When CH adsorbed on Mo(110) with an O precoverage of 6.2 nm⁻² (lateral cell area: 1.12 nm²) is calculated with rev-vdW-DF2, the shortest interfacial C–Mo bond, adsorbate C to surface Mo is 2.07 Å and the length of the C–H bond in the adsorbed state is 1.10 Å.

We ran rev-vdW-DF2 on the CH3CH2CH2 adsorbate on the mixed molybdenum/nitrogen termination of beta-Mo2N(001) and found that its shortest interfacial C–Mo bond, adsorbate C to surface Mo is 2.22 Å, its shortest interfacial H–Mo bond, adsorbate H to surface Mo is 2.10 Å, its length of the longest C-C bond within the adsorbed species is 1.53 Å and its length of the C–H bond in the adsorbed state is 1.14 Å.